Calculated properties

When Co₂O₁₁Se₂V₂ in P2₁/m, #11 is calculated with HSE, the calculated band gap is 2.82 eV. When Al₅La₂Pd₄ in Fmmm, #69 is calculated with r²SCAN, the colour CIELAB (L*) is 76, the colour CIELAB (a*) is 0.00, the colour CIELAB (b*) is 5 and the colour CIELAB (C*) is 5. We ran r2SCAN+U on Mg6ZnVO8 in P4/mmm and found that its electron mass (in the ab plane) is 0.40 m_e and its electron mass (along c) is 0.33 m_e. We ran r2SCAN+rVV10 on BiCaPd in F-43m, #216 and found that its states at Fermi level with spin-orbit coupling is 0.57 per eV per atom. We ran r²SCAN on In₄MgNi₂Sr in Amm2, #38 and found that its reflectance (450 nm) is 55 %, its reflectance (550 nm) is 55 %, its reflectance (633 nm) is 56 % and its reflectance (650 nm) is 56 %. We ran r2SCAN+rVV10 on Bi₄InSr in Cmcm, #63 and found that its colour CIELAB (L*) is 87, its colour CIELAB (a*) is 1, its colour CIELAB (b*) is 1 and its colour CIELAB (C*) is 1. We ran r²SCAN on Ta₂Ti in P4₂/mnm, #136 and found that its states at Fermi level with spin-orbit coupling is 0.99 per eV per atom and its cohesive energy with spin-orbit coupling is 6.52 eV/atom. We ran r²SCAN on AlCuPdPt in Pmmm, #47 and found that its absorption of a small sphere in water (400 to 700 nm) is 17 μm²/μm³ and its absorption of a small sphere in water (700 to 1350 nm) is 3.9 μm²/μm³. We ran r²SCAN on CoHf₄Ni₃ in Pmm2, #25 and found that its plasma frequency is 3.00 eV, its rms Fermi velocity is 2.85 ×10⁵ m/s, its resistivity times mean free path is 17.0 ×10⁻¹⁶ Ω m², its lowest plasma frequency is 2.83 eV, its highest plasma frequency is 3.22 eV and its resistivity times mean free path along best axis is 14.9 ×10⁻¹⁶ Ω m². When Nb2Ni3Ga in Fmmm is calculated with r²SCAN, the permittivity at 633 nm (ε1) is 2.0 and the permittivity at 633 nm (ε2) is 31. When Ba₃Ge₄In₂Zn₂ in P-3m1, #164 is calculated with r²SCAN, the quadrupole coupling size (In) is 92.3 MHz and the highest NQR line (In) is 15.4 MHz. When La₅N₄O in Immm, #71 is calculated with r²SCAN, the resistivity times mean free path along worst axis is 39.2 ×10⁻¹⁶ Ω m². When AgCl₅I in P-1, #2 is calculated with r2SCAN+rVV10, the net magnetic moment is 0.00 μB/atom. We ran r2SCAN+rVV10 on CaTe₄Y₂ in Imma, #74 and found that its bulk modulus is 38 GPa. When LaMnO₄ in I4₁/amd, #141 is calculated with r2SCAN+U, the electrons per atom (filled shells, O 2p) is 4.7 and the band centre from the valence band top (filled shells, O 2p) is -2.96 eV. When Ir₂Ta₃Ti₃ in R32, #155 is calculated with r²SCAN, the elastic constant (C11) is 338 GPa, the elastic constant (C12) is 154 GPa, the elastic constant (C13) is 169 GPa, the elastic constant (C33) is 322 GPa, the elastic constant (C44) is 111 GPa and the elastic constant (C14) is 22.6 GPa. We ran r²SCAN on Ba₄PdPt₃ in Pmm2, #25 and found that its states at the Fermi level per eV per atom of its element (Ba 5d) is 0.064, its states at the Fermi level per eV per atom of its element (Pd 4d) is 0.050 and its states at the Fermi level per eV per atom of its element (Pt 5d) is 0.032. When GeS₂Sr in C2/m, #12 is calculated with r2SCAN+rVV10, the hole mass (along b) is 0.081 m_e, the hole mass (at 21° from [101]) is 0.86 m_e and the hole mass (at 12° from [10−1]) is 2.9 m_e. When AgMg₄Pt₃ in R-3m, #166 is calculated with r²SCAN, the bulk modulus is 114 GPa. We ran r2SCAN+rVV10 on C₁₅H₁₀F₃N₅O₂ in P-1, #2 and found that its electron density of states mass is 4.3 m_e, its effective density of conduction states at 300 K is 2.2e+20 per cm³, its distance to the next conduction band is 0.11 eV, its hole mass is 6.3 m_e, its hole density of states mass is 6.9 m_e and its effective density of valence states at 300 K is 4.5e+20 per cm³. We ran r2SCAN+rVV10 on the 237Np Mössbauer spectrum of F₉H₃Np in Cc, #9 and found that its isomer shift against NpAl2 (Np) is -66 mm/s. We ran r²SCAN on MgOSc₃ in Cm, #8 and found that its resistivity times mean free path along worst axis is 43.3 ×10⁻¹⁶ Ω m² and its spin polarisation of current is 25 %. When Li2MnFe(BO3)2 in Cc is calculated with HSE, the calculated least direct gap is 3.83 eV. We ran r²SCAN on AgPt₂Rh in P4/mmm, #123 and found that its site moments (Rh) is 1.13 μB and its site moments (Pt) is 0.34 μB. We ran r²SCAN on Cu₃Ni in P-6m2, #187 and found that its nearest neighbours (Cu–Cu) is 2.50 Å and its nearest neighbours (Ni–Ni) is 2.50 Å. We ran r²SCAN on Sr3Pt7Ag2 in R-3m and found that its interband ε2 (0.5 eV) is 43, its interband ε2 (0.75 eV) is 24, its interband ε2 (1 eV) is 27, its interband ε2 (1.25 eV) is 34, its interband ε2 (1.5 eV) is 32 and its interband ε2 (2 eV) is 22. We ran r²SCAN on Ni₂RhW in Pnma, #62 and found that its permittivity at 633 nm (ε1) is 15 and its permittivity at 633 nm (ε2) is 38. When Ni₂PtRh in P4/mmm, #123 is calculated with r²SCAN, the colour CIELAB (L*) is 88, the colour CIELAB (a*) is 0.00, the colour CIELAB (b*) is 3 and the colour CIELAB (C*) is 3. We ran r²SCAN on fluorite-type neptunium dihydride and found that its states at the Fermi level is 0.28 per eV per atom. We ran r²SCAN on AgF₉Li₂Rb₃ in P-3m1, #164 and found that its mean Bader basin volume (Rb) is 23.2 Å³, its mean Bader basin volume (Li) is 3.3 Å³, its mean Bader basin volume (Ag) is 10.8 Å³ and its mean Bader basin volume (F) is 15.1 Å³. When CuH4P2O6 in P21/c is calculated with r²SCAN, the mean Bader charge (Cu) is 1.31 e, the mean Bader charge (H) is 0.06 e, the mean Bader charge (P) is 3.67 e and the mean Bader charge (O) is -1.48 e. When Ba₅OSSb₂ in P4/mmm, #123 is calculated with r2SCAN+rVV10, the shear modulus is 23.0 GPa, the Young's modulus is 57.7 GPa, the Poisson ratio is 0.25, the density is 5.00 g/cm³, the hydrostatic bulk modulus is 39.2 GPa and the universal anisotropy index is 0.11.